First-principles data

When SnCsBrCl2 (P4/mbm) is calculated with r2SCAN+rVV10, the formation enthalpy is -1.59 eV atom⁻¹.
We ran PBEsol, quasi-harmonic to first order on Ag3Yb (Pmmn) and found that its average linear thermal expansion coefficient at 300 K (PBEsol) is 22.6 ×10⁻⁶ K⁻¹, its PBEsol Grüneisen parameter γ at 300 K is 2.35 and its PBEsol thermal pressure coefficient at 300 K is 5.06 MPa/K.
We ran PBEsol, for the best-conducting or the mean polarisation on Lu3ScPd4 (Im-3m) (wavelength: 633, thickness: 10) and found that its lowest plasmon energy for the most conductive or the average polarisation is 11.43 eV.
When Al2Pd (Fm-3m) is calculated with r2SCAN, for the best-conducting or the mean polarisation, the lowest plasmon energy for the most conductive or the average polarisation is 2.85 eV.
When MgSrH2F2 (Cmc21) is calculated with HSE06, the computed electronic band gap is 4.89 eV.
When BiAgSCl2 (Cmcm) is calculated with r²SCAN, the D_calc is 5.73 g/cm3, the E_hull (compound itself excluded from the hull) is -21 meV per atom and the atomisation energy per atom is 2.90 eV atom⁻¹.
When Be2LiNa3F8 (C2/c) is calculated with PBEsol, the formation enthalpy is -3.02 eV atom⁻¹.
When Ba4O2Br6 (Cmc21) is calculated with r2SCAN+rVV10, the formation enthalpy is -2.44 eV atom⁻¹.
We ran r²SCAN on IrAc3 (P-6m2) and found that its atomic volume is 38.8 Å³ per atom.
When ScZn2NaO4 (R-3m) (temperature: 300, carriers: electrons, doping: 19) is calculated with r²SCAN, the clamped-ion permittivity ε_∞ used for AMSET transport calculations is 3.8, the static dielectric constant ε_s (AMSET input) is 11.6, the effective energy of the polar optical phonons is 67 meV and the AMSET input longitudinal modulus is 205 GPa.
When Hf2NaN3 (I4/mmm) is calculated with r2SCAN, averaged at 300 K, the average effective mass of holes is 0.656 m_0.
We ran r²SCAN on AgTlCs2F6 (Fm-3m) and found that its formation enthalpy is -2.32 eV atom⁻¹.